Calculated properties

[OFR2] Zr₃ZnIn₂ intermetallic in #123, (110) surface, 8.7 Å thin film (remark: doubtful: it includes the strain energy of another functional's geometry): specific surface energy = 1.48 J m-2
[r2SCAN meta-GGA] Au₈Pd₈PtRuBa₆ in #3: Pt–neighbour distance averaged over the 6 closest atoms = 2.838 angstrom, Ru–neighbour distance averaged over the 6 closest atoms = 2.829 angstrom